monoclinic Cs2Mg2KTlTe4 in Cm by hybrid DFT (HSE06) → shortest distance from K to its first shell of neighbours 3.355 Å, longest distance from K to its first shell of neighbours 3.927 Å
monoclinic Rb3KCu2Sb2 in Pm by DFT (r2SCAN) → shortest distance from K to its first shell of neighbours 3.602 Å, longest distance from K to its first shell of neighbours 4.542 Å
monoclinic K2Ti4O9 (potassium tetratitanate) in C2/m by hybrid DFT (HSE06) → shortest distance from K to its first shell of neighbours 2.690 Å, longest distance from K to its first shell of neighbours 3.520 Å
KLiZn3O4 in Cm by DFT (r2SCAN) → shortest distance from K to its first shell of neighbours 2.820 Å, longest distance from K to its first shell of neighbours 2.966 Å
monoclinic Rb2K2AuBr2Cl in P2/m by hybrid DFT (HSE06) → shortest distance from K to its first shell of neighbours 3.351 Å, longest distance from K to its first shell of neighbours 3.454 Å
monoclinic KFeSe2 in C2/c by DFT (r2SCAN) → shortest distance from K to its first shell of neighbours 3.421 Å, longest distance from K to its first shell of neighbours 3.581 Å
monoclinic KAuCl4 (potassium tetrachloroaurate) in P21/c by DFT (r2SCAN) → shortest distance from K to its first shell of neighbours 3.179 Å, longest distance from K to its first shell of neighbours 3.561 Å